| Formula | Space group | Case | Functional | Remark | Result |
|---|---|---|---|---|---|
| AsCuSeSi | R3m, No. 160 | - | DFT-PBEsol | - | average volume per atom 20 Å^3/atom |
| AgAlO2 | P63/mmc | - | PBEsol+D3(BJ) | - | lowest ω_opt(Γ) (< 0 if imaginary) 47.03 cm-1; average high-frequency dielectric constant 6.057; static refractive index n(0) averaged over directions 2.461; Δn (ne − no) -0.198 |
| In2Mg2Se5 | P-3m1, No. 164 | - | rev-vdW-DF2 | - | theoretical smallest valence-to-conduction band gap at the same k-point 0.475 eV |
| AsCsZn | P-6m2, No. 187 | - | r2SCANh | - | average volume per atom 31 Å^3/atom |
| SiTiW | Pmmn, No. 59 | on the lattice of WMoSi | DFT-PBEsol | - | room-temperature resistivity 58 uOhm cm |
| AlCdGaSe2Te2 | C2, No. 5 | - | DFT-PBEsol | - | lowest ω_opt(Γ) (< 0 if imaginary) 51.80 cm-1; average high-frequency dielectric constant 8.295; static refractive index n(0) averaged over directions 2.880 |
| GeO3Sn | R-3, No. 148 | on the lattice of CdSnO3 | r2SCAN0 | - | theoretical band gap 2.8 eV |
| AgLu2Mg | Fm-3m, No. 225 | - | PET-OMat-S (machine-learned potential) | without LO-TO splitting | highest phonon wavenumber at q = 0 (without LO–TO splitting) 227 cm-1 |
| Cu3RhTi4 | P4mm, No. 99 | - | mBEEF | - | N(E) within ~0.2 eV of EF 0.622 states/eV per atom |
| Ba2MgO3 | Immm | - | DFT-HSE06 | doubtful: two programs disagree under PBEsol | average volume per atom 17 Å^3/atom |
| Mo4N2PSn | P-6m2, No. 187 | - | MACE-MPA-0 (machine-learned potential) | doubtful: it relaxed to a cell whose proportions differ from the given one's by over 8% | lowest ω_opt(Γ) (< 0 if imaginary) 59.70 cm-1 |
| I6Li2Sn | R-3, No. 148 | - | rVV10 | without LO-TO splitting | highest phonon wavenumber at q = 0 (without LO–TO splitting) 225 cm-1 |
| In2Na4PSb | Amm2, No. 38 | - | DFT-r2SCAN | - | theoretical band gap 0.0 eV |
| CoMn3Ni4 | P4/mmm, No. 123 | +0.8% uniaxial strain along [110] | BLYP | not the ground state | magnetic moment per atom 1.0 Bohr magnetons per atom |
| P2W | Cmc21, No. 36 | +2.25% shear strain between [010] and [100] | MACE-MPA-0 (machine-learned potential) | - | strain energy 2.544 meV atom⁻¹; shearing stress 2.482 GPa |
| CuRu | P4/nmm, No. 129 | - | DFT-PBEsol | - | average volume per atom 13 Å^3/atom |